Q: What does HSE06@PBE give for ordered Cd$_{0.75}$Zn$_{0.25}$Se$_{0.5}$Te$_{0.5}$ (space group Cm, #8) (-3% [001] uniaxial strain, lateral dimensions fixed)?
A: The calculated VBM–CBM gap is 1.32 eV.

Q: What does LDA give for a free-standing 2D crystal of ordered W$_{0.5}$Mo$_{0.5}$Te$_2$?
A: The calculated VBM–CBM gap is 1.16 eV.

Q: What does HSE give for Tl$_2$PbSnICl$_5$ (space group Pmmm, #47)?
A: The calculated VBM–CBM gap is 1.75 eV.

Task: estimate the HSE result for GeSnO4 (space group Cmmm).
Answer: calculated VBM–CBM gap 2.78 eV